Calculated properties

| compound | space group | case | theory | result |
|---|---|---|---|---|
| hexagonal Co1 Cu1 | P-6m2, hexagonal | - | optB86b-vdW | density of states within about 0.2 eV of the Fermi level 1.052 states/eV per atom; mean Fermi velocity 3.091 10⁵ m/s; spin polarisation near the Fermi level -67.82 %; largest spin moment on one atom 1.621 μB |
| rhombohedral Hg1 Sb1 Se2 | R-3m, rhombohedral | - | DFT-r2SCAN | density of states within about 0.2 eV of the Fermi level 0.470 states/eV per atom; mean Fermi velocity 7.149 10⁵ m/s |
| Pt2Si | I4/mmm | +1.6% biaxial strain in the (110) plane | WC | density of states within about 0.2 eV of the Fermi level 0.255 states/eV per atom; mean Fermi velocity 10.50 10⁵ m/s |
| tetragonal Ge1 Sn1 | I-4m2, tetragonal | - | DFT-r2SCAN | density of states within about 0.2 eV of the Fermi level 0.404 states/eV per atom; mean Fermi velocity 12.87 10⁵ m/s |